{"formula": "CuAgCdGeS₂Te₂", "sg": "C2", "case": "in the unit cell of CuAgCdSiS₂Te₂", "xc": "PET-OMat-S (machine-learned potential)", "remark": "without LO-TO splitting", "top optical phonon [cm-1]": 311}
{"formula": "Ge₃SSe₂", "sg": "C2/c", "xc": "HSE06", "volume [Å³/atom]": 21.4}